compound; case; theory; maximum force opposing ejection of the O atom [eV/Å]; vertical rise Δz of O at maximum force [Å]; angle between the flight direction and the surface normal as the O comes clear [degrees]; lateral kinetic energy of the O atom as it clears the surface [eV]; substrate kinetic energy as the oxygen atom escapes from the surface [eV]; maximum slab-atom displacement d_max as the O clears the surface [Å]
initially bare cubic TaN(100), then modified (added O: 2.6 per nm²); recoil ejection of O from the surface, 9.244 eV primary knock-on atom O in the topmost position, 1 O–Ta bond to the slab, directed along the normal toward vacuum, 0.77 nm² cell, 0 K, one simulation; r2SCAN molecular dynamics; 7.85; 0.44; 2; 0.00; 0.09; 0.17